Calculated properties

r²SCAN with HSE06 band edges predicts that H-terminated diamond (111) covered by ZrMo2 (remark: this method failed its lab check) has an n-type Schottky barrier of 3.82 eV and a p-type Schottky barrier of 1.48 eV.
r²SCAN+rVV10 with HSE06 band edges predicts that Fm-3m Co2FeGa(111) on Fm-3m Na2O(111) (remark: this method failed a lab check: a barrier's change between two metals on one substrate) has an n-type Schottky barrier of -0.03 eV and a p-type Schottky barrier of 3.63 eV.
r²SCAN with HSE06 band edges gives AlN (000-1) covered by In (remark: this method failed its lab check) an n-type Schottky barrier of 3.46 eV and a p-type Schottky barrier of 2.15 eV.
r²SCAN with HSE06 band edges gives 4H-SiC (000-1) covered by TaPt2 (remark: this method failed its lab check) an n-type Schottky barrier of 0.99 eV and a p-type Schottky barrier of 2.14 eV.
r²SCAN+rVV10 with HSE06 band edges gives Pm-3m TmMg(110) on Fm-3m Cs2ZrCl6(110) (remark: this method failed a lab check: a barrier's change between two metals on one substrate; 4f levels left out) an n-type Schottky barrier of 0.32 eV and a p-type Schottky barrier of 4.60 eV.
r²SCAN with HSE06 band edges gives Mo5Si3 on 3C-SiC(110) (remark: this method failed its lab check) an n-type Schottky barrier of 0.66 eV and a p-type Schottky barrier of 1.56 eV.
r²SCAN with HSE06 band edges gives BP (110) covered by CrB (remark: this method failed its lab check) an n-type Schottky barrier of 1.11 eV and a p-type Schottky barrier of 0.84 eV.
r²SCAN+rVV10 with HSE06 band edges gives ML WSi2N4 in contact with NiTe2 (remark: this method failed a lab check: a barrier's change between two contacts, against spectra) an n-type Schottky barrier of 1.583 eV and a p-type Schottky barrier of 1.111 eV.
r²SCAN+rVV10 with HSE06 band edges gives Na2PtO2 (011) (Immm) with an YRh2 (110) (Fd-3m) overlayer (remark: this method failed a lab check: a barrier's change between two metals on one substrate) an n-type Schottky barrier of 1.36 eV and a p-type Schottky barrier of 1.82 eV.
DFT-HSE06 predicts that B substituting for Si at the TiN(001)/Si(001) interface (1.35×10¹⁴ atoms/cm²) (remark: an idealized interface; the same calculation in r2SCAN failed its lab check) has an electron Schottky barrier height of 0.93 eV and a p-type Schottky barrier height of 0.22 eV.
r²SCAN+rVV10 with HSE06 band edges predicts that Re(0001) on BeAl2O4(100) (olivine structure) has an n-type Schottky barrier of 4.74 eV.
r²SCAN with HSE06 band edges gives Si (111) covered by C49-TiSi2, with In segregated at the interface (remark: this method failed its lab check) an n-type Schottky barrier of 0.51 eV and a p-type Schottky barrier of 0.61 eV.
r²SCAN with hybrid band edges gives amorphous GeO2 on Si3Ge (remark: a learned potential made the glass; this method failed its lab check) a CBO (GeO2 relative to Si3Ge) of 1.039 eV and a VBO (hole barrier) of 4.691 eV.
r²SCAN with hybrid band edges predicts that the a-Ta0.9Ca0.1O2.35/GaN interface (remark: a learned potential made the glass; this method failed a lab check: barrier for electrons) has a CBO (Ta0.9Ca0.1O2.35 relative to GaN) of 1.472 eV.
r²SCAN+rVV10 with HSE06 band edges gives SnSe (010) (Cmcm) with a Pt2B (0001) (P63/mmc) overlayer (remark: this method failed a lab check: a barrier's change between two metals on one substrate) an n-type Schottky barrier of 0.09 eV and a p-type Schottky barrier of 0.40 eV.
r²SCAN+rVV10 with HSE06 band edges predicts that P-6m2 MoC(10-11) on P-3m1 BaMg2Sb2(10-11) (remark: this method failed a lab check: a barrier's change between two metals on one substrate) has an n-type Schottky barrier of 0.32 eV and a p-type Schottky barrier of 0.84 eV.
r²SCAN+rVV10 with HSE06 band edges gives Bi (0001)/PbWO4 (001) an n-type Schottky barrier of 0.95 eV.
r²SCAN+rVV10 with HSE06 band edges gives Ni (001)/TiO2-terminated SrTiO3 (001) an n-type Schottky barrier of 0.35 eV.
r²SCAN with HSE06 band edges predicts that Si (100) covered by YB12 (remark: this method failed its lab check) has an n-type Schottky barrier of 0.34 eV and a p-type Schottky barrier of 0.78 eV.
r²SCAN with HSE06 band edges gives O-terminated diamond (100) covered by CaAu5 (remark: this method failed its lab check) an n-type Schottky barrier of 2.89 eV and a p-type Schottky barrier of 2.40 eV.
r²SCAN with HSE06 band edges gives Si (110) covered by C49-TiSi2, with Sn segregated at the interface (remark: this method failed its lab check) an n-type Schottky barrier of 0.30 eV and a p-type Schottky barrier of 0.81 eV.
r²SCAN+rVV10 with HSE06 band edges predicts that Pt (001)/MoO3 (100) has an n-type Schottky barrier of 0.39 eV.
r²SCAN with HSE06 band edges predicts that Cd2SeTe (001) covered by ScB2 (remark: this method failed its lab check) has an n-type Schottky barrier of 0.06 eV and a p-type Schottky barrier of 1.04 eV.
r²SCAN with HSE06 band edges predicts that diamond (111) covered by Zr3In (remark: this method failed its lab check) has an n-type Schottky barrier of 4.08 eV and a p-type Schottky barrier of 1.21 eV.